Computed values

When Pd8Ag in I4/mmm is calculated with v2-sregTM, the electronic density of states near the Fermi level (within about 0.2 eV) is 1.719 states/eV per atom.